Calculated properties

formula, case, functional, remark, result
the gas-phase ligand exchange SiCl(CH3)3 + Zn(C2H5)2 → Si(CH2CH3)(CH3)3 + Zn(C2H5)Cl, -, ωB97M-V//ωB97X-D3(BJ), not checked against measurements, "enthalpy of reaction at 298 K -54.7 kJ mol⁻¹; ΔG_rxn (100 °C, 1 bar) -54.3 kJ mol⁻¹; ΔG_rxn (200 °C, 1 bar) -54.2 kJ mol⁻¹; ΔG_rxn (300 °C, 1 bar) -54.0 kJ mol⁻¹; ΔG_rxn (400 °C, 1 bar) -53.9 kJ mol⁻¹"
reaction IrH(CO)4(g) + Si2H6(g) → Ir(SiH3)(CO)4(g) + SiH4(g), -, CCSD(T)//ωB97X-D3(BJ), not checked against measurements, enthalpy of reaction at 298 K -40.0 kJ mol⁻¹
the gas-phase reaction Rh(hfac)(cod) + H2 → RhH(cod) + Hhfac, "cod: 1,5-cyclooctadiene, hfac: hexafluoroacetylacetonato", ωB97M-V//PBE0-D3(BJ), not checked against measurements, reaction enthalpy at 298 K 201.8 kJ mol⁻¹; ΔGr at 298 K and 1 bar 175 kJ mol⁻¹; ΔGr at 500 K and 1 bar 156 kJ mol⁻¹; ΔGr at 700 K and 1 bar 137 kJ mol⁻¹
the gas-phase reaction AlH2(CH3CH(CH3)O) → AlH2(CH3) + CH3CHO, -, r²SCAN+rVV10//PBE0-D3(BJ), not checked against measurements, reaction enthalpy at 298 K 179.7 kJ mol⁻¹